Computed values

molybdenite (molybdenum disulphide) in P6<sub>3</sub>/mmc, N-Ta pair (N<sub>S</sub>–Ta<sub>Mo</sub>), polytype 2H, measured unit-cell dimensions, charge q = 0 / r2SCAN meta-GGA (remark: such values missed their lab check, which had only other elements) / initial-state E<sub>B</sub>(defective) − E<sub>B</sub>(pristine) for Mo 3d, averaged over 2 atoms 2.4 Å from the defect center: -0.08 eV / S 2p E<sub>B</sub>(defective) − E<sub>B</sub>(pristine) in the initial-state picture for an atom 2.4 Å from the defect centre: -0.50 eV / initial-state E<sub>B</sub>(defective) − E<sub>B</sub>(pristine) for S 2p, averaged over 2 atoms 2.7 Å from the defect center: -0.31 eV / initial-state E<sub>B</sub>(defective) − E<sub>B</sub>(pristine) for S 2p, averaged over 2 atoms 3.2 Å from the defect center: -0.34 eV / initial-state E<sub>B</sub>(defective) − E<sub>B</sub>(pristine) for Mo 3d, averaged over 2 atoms 3.4 Å from the defect center: -0.14 eV / initial-state E<sub>B</sub>(defective) − E<sub>B</sub>(pristine) for S 2p, averaged over 2 atoms 3.4 Å from the defect center: -0.15 eV